Simulation summary

ordered Mg0.125Zn0.875Se (F-43m, No. 216), Ba-for-Zn substitution, an ordered alloy, on the 4b site with 4 Se neighbours at a mean 2.47 Å | DD-RSH-CAM | nearest-neighbor Ba-Se distance (charge state +2): 2.95 angstrom | off-center distance of the Ba dopant, charge state +2: 1.56 angstrom | nearest-neighbor Ba-Se distance (charge state +1): 2.94 angstrom | off-center distance of the Ba dopant, charge state +1: 0.86 angstrom | nearest-neighbor Ba-Se distance (charge state 0): 2.94 angstrom | off-center distance of the Ba dopant, charge state 0: 0.74 angstrom